Within GGA-PBE, a Ga dopant on a Si site (GaSi) (site 3 of 5) in Si5Ge4Sn [Imm2] (10% Ga) is found to have a lattice constant a of 4.013 Å, a length of lattice vector b of 4.022 Å, a unit cell dimension c of 28.88 Å, a mean dopant-site bond length (CN = 4) of 2.441 Å and a volume change per atom of 0.921 %.

Within PET-OMAD-S (machine-learned potential), Ta3As2P [Cmcm] is found to have an E_form of -0.62 eV/atom.

Within GGA-PBEsol, neutral antisite Sb on the Mg sublattice (SbMg) (site 5 of 7) in Mg14SnSb [Amm2] (32-atom cell) (remark: doubtful) is found to have a DOS within ~0.4 eV of EF of 0.394 states/eV per atom.

CsRbBi2F8 [P2/m] was studied in GGA-PBEsol (remark: doubtful), where its harmonic average of the effective mass of holes over crystal directions equals 2.024 m_e.

a trigonal lithium niobate(11-20) slab (10.3 Å film) was studied in GGA-PBE, where its electron affinity (EA) equals 3.91 eV. Experiment gives LiNbO3 (R3c) an electron affinity of 1.5 eV.

A neutral Se vacancy defect (VSe) (site 2 of 8) in TaNb3Se8 [P3m1] (36-atom cell, from the pure elements) was studied in MACE-MPA-0 (machine-learned potential) (remark: doubtful: it includes the strain energy of another functional's geometry), where its ΔEf equals 2.45 eV.

a Th2Cu(101) slab [I4/mcm] (11.1 Å film) was studied in GGA-PBEsol, where its surface formation energy equals 1.43 J m⁻².

HfWO4 [P4/mmm] was studied in GGA-PBEsol, where its DOS within ~0.2 eV of EF equals 0.681 states/eV per atom.

The (100) surface of GaAl2SbAs2 [I-4m2] (6.3 Å film) was studied in r²SCAN, where its surface formation energy equals 0.75 J m⁻².

A Co dopant on a Pt site (CoPt) (site 3 of 4) in NbMoPt4Si6 [Pm] (1 in 8) was studied in PET-OMat-S (machine-learned potential), where its substitution energy equals 0.85 eV.

Within GGA-PBE, an InGa2As3(100) slab [I-4m2] (8.3 Å film) is found to have a surface formation energy of 0.51 J m⁻².

A neutral Cr vacancy defect (VCr) (6-fold site) in chromium(II,III) fluoride (Cr2F5) [C2/c] (28-atom cell, Cr-rich) was studied in r²SCAN (remark: doubtful), where its ΔEf equals 3.61 eV.

A Sn dopant on a Ge site (SnGe) (next to 4 Ge) in SiGe [R-3m] (1 in 16) was studied in GGA-PBE, where its substitution energy equals 0.47 eV.

Within GGA-PBE, a P dopant on a Se site (PSe) (site 2 of 2) in HfSSe [R3m] (1 in 8) is found to have a substitution energy of 2.19 eV.

Within PET-OMat-S (machine-learned potential), Fe2CoPt [Immm] is found to have a volume of 12.8 Å³/atom.

Within PBEsol+D3, an In3AlP4(11-20) slab [P3m1] (8.1 Å film) (remark: doubtful: it includes the strain energy of another functional's geometry) is found to have a surface formation energy of 0.81 J m⁻².